Compound  Space group  Case  Method  Result
HfV4C3 (hafnium vanadium carbide)  #194  under uniaxial strain of -1% in the [0001] direction  DFT (PBEsol)  DOS near EF (about ±0.4 eV) 0.694 states/eV per atom; E_strained − E_unstrained 1.144 meV per atom; uniaxial stress (+ tensile, − compressive) -3.289 GPa
ordered W0.5Mo0.5N  #12  +2.4% axial strain along [010] at fixed cross-section  vdW-DF-cx  DOS near EF (about ±0.4 eV) 0.456 states/eV per atom
MgCuSe2 (magnesium copper selenide)  #99  -  r2SCAN+rVV10  DOS near EF (about ±0.4 eV) 0.329 states/eV per atom
AuCuSn2  P3m1  -3.6% biaxial strain in the (0001) plane  DFT (PBEsol)  DOS near EF (about ±0.4 eV) 0.336 states/eV per atom; average in-plane normal stress (+ tensile, − compressive) -6.325 GPa
NbV4MoC6 (niobium vanadium molybdenum carbide)  #187  -  DFT (PBE)  DOS near EF (about ±0.4 eV) 0.729 states/eV per atom; spin polarization near the Fermi level -1.62 %; maximum spin magnetic moment on a single atom 0.465 μ_B
Hf5TaN6  Amm2  +1.6% biaxial strain in the (001) plane  DFT-LDA  DOS near EF (about ±0.4 eV) 0.299 states/eV per atom
Mn2Ti Laves phase  -  -  DFT (PBEsol)  DOS near EF (about ±0.4 eV) 1.348 states/eV per atom; spin polarization near the Fermi level 1.10 %; maximum spin magnetic moment on a single atom 0.093 μ_B
AlAs2B  #187  -  DFT-LDA  DOS near EF (about ±0.4 eV) 0.365 states/eV per atom
C2Hf3N6Nb5  #38  biaxially strained by +2% in the (001) plane  r2SCAN meta-GGA  DOS near EF (about ±0.4 eV) 0.325 states/eV per atom; average in-plane normal stress (+ tensile, − compressive) 10.29 GPa
K4P3 (potassium phosphide)  #63  constrained to the K4As3 lattice  PBE+D3(BJ)  DOS near EF (about ±0.4 eV) 0.268 states/eV per atom
Al4As4BiIn2P  #156  pressurized to 6 GPa  PBEsol+D3(BJ)  DOS near EF (about ±0.4 eV) 0.138 states/eV per atom
IN2PTa2  #7  -  PBE+D3(BJ)  DOS near EF (about ±0.4 eV) 0.390 states/eV per atom